DFT results

When Si0.5Ge0.5 (alloy, amorphous) is measured, the optical gap is 1.45 eV (film, hydrogenated a-Si,Ge:H, about 50 at.% Ge, glow discharge, Tauc plot).
Task: estimate the HSE03 result for SiGe in Pnma.
Answer: computed largest energy gap near the Fermi level 0.713 eV and computed gap between the highest occupied and lowest unoccupied levels 0.713 eV

Q: What does LDA give for In2Si2O7 in C2/m?
A: The computed largest energy gap near the Fermi level is 2.461 eV and the computed gap between the highest occupied and lowest unoccupied levels is 2.461 eV.